ScZr2B6 [P6/mmm] | DFT-r2SCAN | enthalpy of formation -1.02 eV atom⁻¹
half-Heusler HfCoBi [F-43m] | r2SCAN+rVV10 | enthalpy of formation -0.34 eV atom⁻¹